formula & symmetry & theory & B$_{0}$ [GPa] \\
\hline
intermetallic Ti$_{6}$CuAl$_{2}$ & P$\bar{6}$2m & PET-MAD-S 1.6 (machine-learned potential) & 113 \\